DFT results

compound & system & functional & remark & harmonic frequency [cm-1] \\
\hline
low-cristobalite SiO2(101) (single-silanol coverage: 4.9 nm⁻²) & band of the bend of OH bonded to Si (one mode per cell) at the reacting site before the step Hf-O-H* + InMe3 → Hf-O-InMe2* + CH4 (earlier: HfCl4 binds at O-H and loses Cl as HCl, then H2O replaces the grafted group's Cl with OH, releasing HCl (three times)), lateral cell size 1.6 nm² & PBEsol & such values missed their lab check in r2SCAN+rVV10 & 1106 \\